DFT results

Crystal	Case	Theory	Remark	Base-10 logarithm of the unimolecular rate constant from the adsorbed state in s⁻¹ at 250 °C
a-HfO₂ slab with 6.7 surface OH per nm²	reaction O-[C3H9Si]* + Hf(NO3)4 → O-Hf(NO3)3* + [C3H9Si]NO3 at a full inhibitor layer of (dimethylamino)trimethylsilane (bound by SiMe3(NMe2) + H* → SiC3H9* + C2H7N; 2.5 per nm²), less one molecule per cell,, in-plane cell area 1.19 nm², pressure of the gas 10 Pa	transition-state theory on HSE06-D3(BJ)//r2SCAN+rVV10	not checked against measurements; one patch of a glass that a learned potential made; with estimated vibrations	-7.6